First-principles data

Crystal & System & Method & Shortest intracluster Ta–Ta distance [Å] & Nearest-neighbour distance to surface Te [Å] & Cluster net charge from Bader analysis [e] & net Hirshfeld spin moment of the cluster [μ_B] & Adhesion energy of the cluster to the support, without cluster relaxation energy (positive = attractive) [eV] \\
\hline
tantalum cluster (n = 4) on a monolayer MoTe$_{2}$ support & lowest heaped or upright form & r2SCAN+rVV10 & 2.60 & 2.69 & 1.60 & 0.1 & 4.03 \\